{"compound": "NiAs-type MgTe", "system": "+1.5% biaxial strain in the (0001) plane", "method": "TPSS", "electron band mass [m_0]": 0.29}
{"compound": "rhombohedral CuMg2O6Rh", "space_group": "R3", "system": "+3% uniaxial strain along [11-20]", "method": "DFT-PBEsol", "strain energy per atom [meV atom⁻¹]": 4.806, "uniaxial normal stress (compression negative) [GPa]": 5.335}
{"compound": "GaLuO3", "space_group": "P2/m", "method": "AM05", "theoretical band gap [eV]": 1.81}
{"compound": "orthorhombic Pt5Zn3", "space_group": "Cmmm", "method": "DFT-r2SCAN", "maximum first-shell bond length around platinum [Å]": 2.829}
{"compound": "Zr4AuHgC2", "space_group": "P-6m2", "method": "PET-OMAD-S (machine-learned potential)", "c44 [GPa]": 42.77, "νH": 0.309, "polycrystalline longitudinal sound velocity [km s⁻¹]": 4.548, "transverse wave speed cT in a polycrystalline solid [km s⁻¹]": 2.393, "Debye temperature from elastic constants [K]": 309.8}
{"compound": "monoclinic AlLu2NbO7", "space_group": "Cm", "system": "-0.8% biaxial strain in the (001) plane", "method": "vdW-DF-cx", "remark": "doubtful", "hole eff. mass (directional harmonic avg.) [m_0]": 3.140}
{"compound": "HfNi4S4", "space_group": "I-42m", "method": "DFT-HSE06", "DOS near EF (about ±0.2 eV) [states/eV per atom]": 0.575}
{"compound": "monoclinic In3La6PSe2", "space_group": "C2/m", "method": "MACE-MPA-0 (machine-learned potential)", "remark": "without LO-TO splitting", "ω_max(Γ) [cm⁻¹]": 271}
{"compound": "tetragonal CrV7", "space_group": "I4/mmm", "method": "HSE12s", "theoretical band gap [eV]": 0.00}
{"compound": "monoclinic As2Be", "space_group": "P2_1/c", "system": "at 5 GPa", "method": "DFT-HSE06", "theoretical smallest valence-to-conduction band gap at the same k-point [eV]": 1.448, "hole eff. mass (directional harmonic avg.) [m_0]": 0.308}
{"compound": "Nb5Ir7", "space_group": "Pmm2", "system": "+2.4% biaxial strain in the (001) plane", "method": "DFT (LDA)", "DOS near EF (about ±0.4 eV) [states/eV per atom]": 0.876}
{"compound": "rhombohedral AlIn2MnO6", "space_group": "R3", "method": "DFT-PBEsol", "net magnetization [μB per atom]": 0.40}
{"compound": "monoclinic ordered Sn0.5Si1.5GeC", "space_group": "Cm", "system": "at 6 GPa", "method": "DFT-r2SCAN", "DOS near EF (about ±0.2 eV) [states/eV per atom]": 0.205}
{"compound": "orthorhombic Al3As2Sb", "space_group": "Immm", "method": "DFT-r2SCAN", "DOS near EF (about ±0.2 eV) [states/eV per atom]": 0.290}
{"compound": "8H-SiC", "space_group": "P63mc", "method": "DFT-PBEsol", "strong optical absorption onset E_onset at 10 μm⁻¹ [eV]": 4.470, "reflectance at 589 nm [%]": 22.89, "refractive index n (λ = 589 nm)": 2.835, "imaginary part of the refractive index at 589 nm": 0.000, "refractive index n (λ = 193 nm)": 3.908, "imaginary part of the refractive index at 193 nm": 2.036, "measured": "SiC (4H, P63mc): refractive index = 2.7 (298 K)"}
{"compound": "cubic IrMgRuTa", "space_group": "F-43m", "method": "DFT-r2SCAN", "E_f [eV atom⁻¹]": -0.65}